| Compound | Space group | System | Method | Result | experimental value |
|---|---|---|---|---|---|
| GaCoCr<sub>2</sub> | P4/mmm | - | r²SCAN | largest atomic magnetic moment 2.56 μB; magnetization 0.00 T; abs((N_↑ − N_↓)/(N_↑ + N_↓)) at E<sub>F</sub> 0.00 % | GaCoCr2 (phase not stated): saturation magnetisation = 0.0528 T (possibly incomplete atomic order) |
| Hf2Al5Ge | P-4m2 | - | r²SCAN | mean atomic volume 17 A^3/atom | - |
| Zn<sub>2</sub>Ir<sub>2</sub>Mn<sub>4</sub>C (112) | P4/mmm | - | r²SCAN | surface formation energy 2.0 J/m² | - |
| CrMoTi<sub>2</sub> | F-43m | - | r²SCAN | volumetric mass density 6.69 g/cm^3; E<sub>hull</sub> (compound itself excluded from the hull) 181 meV/atom; E<sub>coh</sub> 4.51 eV atom⁻¹; electronic DOS g(E<sub>F</sub>) 1.34 per eV per atom | - |
| GaIn<sub>2</sub>CoO<sub>6</sub> | Amm2 | - | r²SCAN | volumetric mass density 6.56 g/cm^3; E<sub>hull</sub> (compound itself excluded from the hull) 55 meV/atom; E<sub>coh</sub> 4.66 eV atom⁻¹ | - |
| ThNi2 | P6/mmm | - | r²SCAN | net spin moment 0.0 μ_B/atom | - |
| MnTh<sub>2</sub>YC<sub>3</sub> | P4/mmm | double counting: fixed, bands: r2scan, kelvin: 600 | r2SCAN+DMFT at 600 K with a fixed double counting | magnetic-ion share of the DMFT DOS at the gap edge where that share is smaller (0 if gapless or if a wide band sets the gap) 0.00 % | - |
| Bi<sub>4</sub>Ag<sub>4</sub>Sr<sub>3</sub>Ba | P2/m | - | r2SCAN+rVV10 | mean atomic volume 30 A^3/atom | - |
| Ge<sub>3</sub>O<sub>5</sub> | P2<sub>1</sub>/c | - | r²SCAN | mean atomic volume 11 A^3/atom | - |
| CuNb<sub>5</sub>B<sub>3</sub> | P3m1 | - | r²SCAN | volumetric mass density 7.33 g/cm^3; E<sub>hull</sub> (compound itself excluded from the hull) 279 meV/atom; E<sub>coh</sub> 6.39 eV atom⁻¹; electronic DOS g(E<sub>F</sub>) 0.61 per eV per atom | - |
| CaCO<sub>3</sub> | P-1 | - | r²SCAN | E<sub>form</sub> -2.4 eV atom⁻¹ | CaCO3 (R-3c): formation enthalpy = -1208 kJ/mol (298 K) |
| Ga<sub>2</sub>LiSbSe<sub>2</sub> | I-4m2 | - | r2SCAN+rVV10 | shear modulus 23 GPa; modulus of elasticity 59 GPa | - |
| HfN | P6<sub>3</sub>/mmc | - | r²SCAN | E<sub>form</sub> -1.9 eV atom⁻¹ | HfN (B1, Fm-3m): formation enthalpy = -88.2 kcal/mol (298 K) |
| Sr<sub>5</sub>B<sub>2</sub>C<sub>4</sub> | P4/m | - | r2SCAN+rVV10 | net spin moment 0.0 μ_B/atom | - |
| Zn<sub>4</sub>PtSr | P-6m2 | - | r²SCAN | volumetric mass density 8.23 g/cm^3; E<sub>hull</sub> (compound itself excluded from the hull) 44 meV/atom; E<sub>coh</sub> 2.67 eV atom⁻¹; electronic DOS g(E<sub>F</sub>) 0.51 per eV per atom | - |
| AlFeMn<sub>2</sub>Ti<sub>2</sub> (111) | Cmcm | - | r²SCAN | surface formation energy 2.1 J/m² | - |